Simulation summary

crystal; system; functional; remark; result
amorphous In-Zn oxide (In:Zn = 5:1); "O atom (bonded to 2 In and 1 Zn; to 3 In and 1 Zn without the defect; 2.61 Å from the defect) at interstitial H (charge +1; as a hydroxyl; nearest metals In at 2.6 Å, In at 2.7 Å, In at 2.8 Å, In at 2.9 Å and In at 3.0 Å)"; HSE06 on r²SCAN geometries; "such values missed their lab check; a learned potential made the glass"; quadrupole coupling C_Q of ¹⁷O 3.49 MHz
glassy Ga2O3; O atom (bonded to 3 Ga at 1.82 to 1.93 Å), defect-free, quenched sample 6; r²SCAN; "such values missed their lab check; a learned potential made the glass"; "quadrupole coupling C_Q of ¹⁷O 6.11 MHz; field-gradient asymmetry η 0.22"
amorphous indium gallium zinc oxide with an atomic ratio of In:Ga:Zn = 1:1:4; "O atom (bonded to 1 In, 1 Ga and 1 Zn; 3.13 Å from the defect) at an O vacancy holding one H (charge -1; as H on metal; the missing O was bonded to 1 In, 1 Ga and 2 Zn; nearest metals Ga at 1.9 Å, Zn at 2.1 Å, In at 2.4 Å, Zn at 2.6 Å and In at 3.3 Å)"; LAK on r²SCAN geometries; "such values missed their lab check; a learned potential made the glass; it may ionize in a larger cell; metals trap two of the electrons, and in HSE06 such forms are almost never as stable as charge +1"; quadrupole coupling C_Q of ¹⁷O 4.65 MHz
amorphous gallium zinc oxide with an atomic Ga:Zn ratio of 5:1; "O atom (bonded to 2 Ga and 1 Zn; 3.04 Å from the defect) at interstitial H (charge -1; as a hydroxyl; nearest metals Ga at 2.4 Å, Zn at 2.5 Å, Zn at 2.5 Å, Ga at 2.6 Å and Ga at 2.7 Å)"; r²SCAN; "such values missed their lab check; a learned potential made the glass; metals trap two of the electrons; includes a lasting rearrangement of the glass"; "quadrupole coupling C_Q of ¹⁷O 4.96 MHz; field-gradient asymmetry η 0.59"
amorphous indium zinc oxide with an atomic In:Zn ratio of 2:1; "O atom (bonded to 3 In; 3.09 Å from the defect) at interstitial H (charge +1; as a hydroxyl; nearest metals In at 2.6 Å, In at 2.6 Å, In at 2.9 Å, In at 3.4 Å and In at 3.5 Å)"; LAK on r²SCAN geometries; "such values missed their lab check; a learned potential made the glass; the sign means little, as η is near 1"; quadrupole coupling C_Q of ¹⁷O -1.71 MHz
amorphous In-Ga-Zn oxide (In:Ga:Zn = 2:1:3); "O atom (bonded to 3 In and 1 Zn; 3.31 Å from the defect) at an O vacancy (charge 0; the missing O was bonded to 3 In and 1 Zn; nearest metals In at 1.7 Å, Zn at 1.9 Å, In at 2.5 Å, In at 2.6 Å and In at 3.2 Å)"; LAK on r²SCAN geometries; "such values missed their lab check; a learned potential made the glass; includes a lasting rearrangement of the glass"; quadrupole coupling C_Q of ¹⁷O 1.42 MHz
amorphous In-Zn oxide (In:Zn = 1:5); "O atom (bonded to 2 In and 1 Zn; 3.15 Å from the defect) at an O vacancy (charge +2; the missing O was bonded to 2 In and 2 Zn; nearest metals In at 2.4 Å, In at 2.5 Å, Zn at 2.6 Å, Zn at 2.6 Å and Zn at 3.4 Å)"; LAK on r²SCAN geometries; "such values missed their lab check; a learned potential made the glass"; quadrupole coupling C_Q of ¹⁷O 4.88 MHz
amorphous indium gallium zinc oxide with an atomic ratio of In:Ga:Zn = 2:3:1; O atom (bonded to 1 In, 2 Ga and 1 Zn at 1.83 to 2.42 Å), defect-free, quenched sample 7; HSE06 on r²SCAN geometries; "such values missed their lab check; a learned potential made the glass"; quadrupole coupling C_Q of ¹⁷O 4.43 MHz
amorphous gallium zinc oxide with an atomic Ga:Zn ratio of 1:2; "O atom (bonded to 1 Ga and 3 Zn; 3.79 Å from the defect) at an O vacancy holding two H (charge 0; as two H on metals; the missing O was bonded to 1 Ga and 3 Zn; nearest metals Zn at 2.0 Å, Ga at 2.2 Å, Zn at 2.3 Å, Zn at 2.3 Å and Ga at 3.3 Å)"; LAK on r²SCAN geometries; "such values missed their lab check; a learned potential made the glass"; quadrupole coupling C_Q of ¹⁷O -2.58 MHz
amorphous indium gallium zinc oxide with an atomic ratio of In:Ga:Zn = 3:2:1; "O atom (bonded to 3 In; 2.31 Å from the defect) at interstitial H (charge -1; as a hydroxyl; nearest metals Ga at 2.6 Å, In at 2.7 Å, In at 2.8 Å, In at 3.0 Å and In at 3.4 Å)"; r²SCAN; "such values missed their lab check; a learned potential made the glass; it may ionize in a larger cell; metals trap two of the electrons, and in HSE06 such forms are almost never as stable as charge +1"; "quadrupole coupling C_Q of ¹⁷O 4.41 MHz; field-gradient asymmetry η 0.38"
amorphous Ga-Zn oxide (Ga:Zn = 1:1); "O atom (bonded to 2 Ga; to 2 Ga and 1 Zn without the defect; 2.90 Å from the defect) at interstitial H (charge -1; as H on metal; nearest metals Zn at 1.7 Å, Zn at 1.7 Å, Zn at 3.2 Å, Ga at 3.3 Å and Ga at 3.3 Å)"; r²SCAN; "such values missed their lab check; a learned potential made the glass; usually not the lowest form at this charge"; "quadrupole coupling C_Q of ¹⁷O 4.41 MHz; field-gradient asymmetry η 0.82"
amorphous indium gallium zinc oxide with an atomic ratio of In:Ga:Zn = 2:1:2; "O atom (bonded to 1 In, 1 Ga and 2 Zn; 3.70 Å from the defect) at interstitial H (charge +1; as a hydroxyl; nearest metals Zn at 2.5 Å, In at 2.7 Å, Zn at 2.7 Å, In at 2.8 Å and In at 3.5 Å)"; LAK on r²SCAN geometries; "such values missed their lab check; a learned potential made the glass; includes a lasting rearrangement of the glass"; quadrupole coupling C_Q of ¹⁷O -1.99 MHz
amorphous indium gallium oxide with an atomic In:Ga ratio of 1:5; "O atom (bonded to 3 Ga; 3.06 Å from the defect) at an O vacancy (charge 0; the missing O was bonded to 1 In and 2 Ga; nearest metals Ga at 1.5 Å, In at 1.8 Å, Ga at 2.3 Å, Ga at 3.2 Å and Ga at 3.4 Å)"; LAK on r²SCAN geometries; "such values missed their lab check; a learned potential made the glass"; quadrupole coupling C_Q of ¹⁷O 4.96 MHz
amorphous indium gallium oxide with an atomic In:Ga ratio of 1:1; O atom (bonded to 1 In and 2 Ga at 1.84 to 2.18 Å) (the higher in coupling of 2 such), defect-free, quenched sample 7; r²SCAN; "such values missed their lab check; a learned potential made the glass"; "quadrupole coupling C_Q of ¹⁷O 4.73 MHz; field-gradient asymmetry η 0.84"
amorphous indium gallium oxide with an atomic In:Ga ratio of 1:2; O atom (bonded to 2 In and 1 Ga at 1.84 to 2.17 Å), defect-free, quenched sample 5; HSE06 on r²SCAN geometries; "such values missed their lab check; a learned potential made the glass"; quadrupole coupling C_Q of ¹⁷O 5.23 MHz
amorphous indium gallium zinc oxide with an atomic ratio of In:Ga:Zn = 1:3:2; "O atom (bonded to 2 Ga and 1 Zn; 3.36 Å from the defect) at an O vacancy (charge 0; the missing O was bonded to 1 In, 2 Ga and 1 Zn; nearest metals In at 1.6 Å, Ga at 2.0 Å, Zn at 2.1 Å, Ga at 2.2 Å and Zn at 3.6 Å)"; HSE06 on r²SCAN geometries; "such values missed their lab check; a learned potential made the glass"; quadrupole coupling C_Q of ¹⁷O 3.81 MHz